O interstitial in amorphous In-Zn-O (In:Zn = 1:3), at a site where it rests at charge 0 as a peroxide ion, with O bonded to Zn at 1.98 Å, In at 2.13 Å, and O bonded to Zn at 1.95 Å, Zn at 2.16 Å, Zn at 2.19 Å, Fermi level at the conduction band minimum, against ½O2 by HSE06 (relaxed in HSE06) (remark: a learned potential made the glass; not checked against measurements, and a related check on crystals missed; one site in one model) => formation energy (charge 0) 0.91 eV, formation energy (charge -1) 0.26 eV, formation energy (charge -2) -0.65 eV
the gas-phase reaction HfCl4(NHMe2) → HfCl4 + HNMe2 by PBE0-D3(BJ) => Hf-N distance to the leaving ligand in the reactant 2.419 Å, total Wiberg-Mayer bond order to the leaving ligand 0.33, relaxed force constant of the bond that breaks 84 N/m, Bader charge on the leaving ligand in the reactant 0.08 e, electronic dissociation energy to unrelaxed fragments 154 kJ/mol
an isolated pair of neutral Na and Sc atoms, lowest electronic state found by scalar-relativistic r²SCAN => highest occupied orbital energy (0.125 Å apart) -3.46 eV, highest occupied orbital energy (0.15 Å apart) -3.39 eV, highest occupied orbital energy (0.2 Å apart) -2.57 eV, highest occupied orbital energy (0.25 Å apart) -3.99 eV, highest occupied orbital energy (0.3 Å apart) -4.95 eV, highest occupied orbital energy (0.35 Å apart) -5.10 eV
gas-phase ligand exchange Ir(C2H4)2Cp + AlCl3 → Ir(C2H4)2Cl + AlCpCl2 by ωB97M-V//ωB97X-D3(BJ) (remark: not checked against measurements) => reaction enthalpy at 298 K 173.6 kJ/mol, Gibbs energy of reaction at 100 °C and 1 bar 161.9 kJ/mol, Gibbs energy of reaction at 200 °C and 1 bar 158.8 kJ/mol, Gibbs energy of reaction at 300 °C and 1 bar 155.8 kJ/mol, Gibbs energy of reaction at 400 °C and 1 bar 152.8 kJ/mol
diamond cubic Si [Fd-3m], He migration by the interstitial mechanism, path: the lowest for long-range travel, charge 0 by r2SCAN => migration barrier 0.75 eV
bare Cu(111), inhibitor layer of trimethoxy(propyl)silane (bound by Si(nPr)(OMe)3 → SiC6H15O3* + ½ H2), 1.48 nm² cell by rev-vdW-DF2//r²SCAN+rVV10 (remark: r2SCAN+rVV10 missed its lab check on layers' densities and losses; this layer may not form) => reaction energy per added molecule (from 0 to 0.7 per nm²) 0.07 eV, reaction energy per added molecule (from 0.7 to 1.3 per nm²) 0.09 eV
Ge vacancy near the interface of pseudomorphic Si₀.₅Ge₀.₅ on Si(001), 3.5 Å into the Si0.5Ge0.5 from interface 1, at a site bonded to 2 Ge + 2 Si by HSE06 (remark: one site in one model; this method missed its lab check; includes rebonding) => vertical level above valence band of Si0.5Ge0.5 (charge -1 to -2) 0.70 eV, relaxation energy after the vertical transition (charge -1 to -2) 0.29 eV, vertical level above valence band of Si0.5Ge0.5 (charge -2 to -1) 0.23 eV, relaxation energy after the vertical transition (charge -2 to -1) 0.19 eV, mass-weighted displacement ΔQ between the charge states (-1/-2) 7.7 amu^½ Å
amorphous-like RuO₂ layer on Ru(0001) with 3.8 surface OH per nm² (modelling Ru's native oxide), reaction BuSH → SBu* + H* (by S-H scission; BuSH = butanethiol), 1.57 nm² cell by RPBE//r²SCAN+rVV10 (remark: r2SCAN+rVV10 missed its lab check on barriers; its electronic state is in doubt; one patch of a glass that a learned potential made) => activation barrier (from the adsorbed state) 0.25 eV, transition-state energy (relative to the separated reactants) 0.30 eV